Simulation summary

crystal & space group & functional & remark & calculated band-gap energy [eV] \\
\hline
orthorhombic Ga2SSe2 & Imm2, no. 44 & GGA-PBEsol & doubtful: two programs disagree under PBEsol & 1.25 \\
hexagonal KInO2 & P63/mmc, no. 194 & GGA-PBEsol & - & 2.21 \\